Computed values

With GGA-PBEsol, we obtain for a neutral vacancy on the Co sublattice (V_{Co}) in WCoNi2 [#119] (32-site supercell) a density of states within about 0.4 eV of the Fermi level of 0.773 states/eV per atom.
Calculations on a neutral vacancy on the Te sublattice (V_{Te}) in Sc6PtTe2 [#157] (27-site supercell) with HSE12s yield a density of states within about 0.4 eV of the Fermi level of 0.827 states/eV per atom.
Calculations on Ba2Pb2HfZr3O12 [P-4m2] with MS1 (remark: doubtful: it includes the strain energy of another functional's geometry) yield a formation energy of -3.00 eV per atom.
Calculations on a Si atom occupying a Cu lattice site (Si_{Cu}) in infinite-layer SrCuO2 [#123] (12.5% Si-doped) with MVS yield a density of states within about 0.4 eV of the Fermi level of 0.319 states/eV per atom.
Calculations on CrCoP (0 1 0) [#62] (film 7.0 angstroms in thickness) with r²SCAN yield a net magnetic moment of 1.08 μB per atom.
With PET-OMat-S (machine-learned potential), we obtain for Sc3AgIn2 [#164] an elastic constant C44 of 23.58 GPa, a Poisson's ratio (Hill average) of 0.338, a longitudinal speed of sound in a polycrystal of 4.182 km/s, a transverse speed of sound in a polycrystal of 2.070 km/s and an elastic Debye temperature of 247.0 K.
Calculations on BaPdZnAl [#160] with optB88-vdW yield a density of states within about 0.4 eV of the Fermi level of 0.725 states/eV per atom.
With BEEF-vdW, we obtain for a neutral vacancy on the Pt sublattice (V_{Pt}) (site 3 of 3) in BaPt3 [#12] (36-atom supercell, Pt-rich conditions) (remark: doubtful: it includes the strain energy of another functional's geometry) a formation energy of 1.43 eV.
Calculations on a Rh atom occupying a Pt lattice site (Rh_{Pt}) in Pt2Si3 [#194] (6.25% Rh-doped) with r²SCAN+D3(BJ)-ATM+SOC yield a density of states within about 0.4 eV of the Fermi level of 0.261 states/eV per atom.
Calculations on a neutral Ru vacancy in MgVRu2 [P4/mmm] (32-atom cell, from the pure elements) with HSE06 (remark: doubtful: it includes the strain energy of another functional's geometry) yield a formation energy of 2.26 eV.
With GGA-PBEsol, we obtain for CdSn4Se5 [#139] a density of states within about 0.2 eV of the Fermi level of 0.083 states/eV per atom, a shear modulus (Hill average) of 27.16 GPa, a Young's modulus (Hill average) of 69.96 GPa, an elastic constant C11 of 89.48 GPa, an elastic constant C12 of 56.80 GPa and an elastic constant C13 of 16.48 GPa.
With HSE06, we obtain for Sc2MoGa5 [#107] a theoretical band gap of 0.00 eV.